Calculated properties

| Compound | System | Method | Remark | Average bond length of 3-fold coordinated N at the negative polar surface [Å] | Average net Bader charge of N with 3 cation neighbors at the P− surface [e] | Average cation–NH bond length for 3-fold coordinated NH on the negative polar surface [Å] | Average net Bader charge of 3-fold cation-coordinated NH at the negative polar surface [e] |
|---|---|---|---|---|---|---|---|
| unsupported (0001) nanosheet of 6 cation layers taken from the wurtzite polymorph of GaN (P6_3mc) | 2×2 lateral supercell (A = 35 Å²), F⁻ anions added on the positive polar face and H⁺ cations on the negative one, 1 per face | r2SCAN+rVV10 | not checked against measurements; the relaxation didn't fully converge; without spin, though a triplet is lower in r2SCAN+rVV10; it may have no barrier to the lower form; only metastable | 1.87 | -1.45 | 1.95 | -1.06 |